Relaxed structures from a DFT study of the gas-phase protolysis SnCl4 + CH3SH → Sn(CH3S)Cl3 + HCl

They can include metastable forms and fragments. Learned potentials proposed many of the starting structures.

A free molecule (1 C, 3 Cl, 3 H, 1 S and 1 Sn atoms, singlet), relaxed in ωB97X-D3(BJ):
9
pbc="F F F"
Sn -0.575 0.185 -1.346
C 0.456 -0.121 1.588
H 0.594 -1.179 1.333
H 0.369 -0.026 2.679
H 1.317 0.47 1.248
S -1.1 0.526 0.901
Cl -0.112 -2.023 -1.761
Cl 1.331 1.321 -1.929
Cl -2.28 0.847 -2.713
